[r2SCANh] tetragonal Fr2NaGaCl5F (space group I4mm, tetragonal) (remark: doubtful: it includes the strain energy of another functional's geometry): mixing enthalpy with respect to Fm-3m Fr2NaGaF6 and Fm-3m Fr2NaGaCl6 = 19.24 meV per atom
[r2SCAN+D3(BJ)-ATM] orthorhombic Fr2NaGaCl3F3 (space group Fmm2, orthorhombic) (remark: doubtful: the cell and its end members may not have kept one structure): mixing enthalpy with respect to Fm-3m Fr2NaGaF6 and Fm-3m Fr2NaGaCl6 = 60.49 meV per atom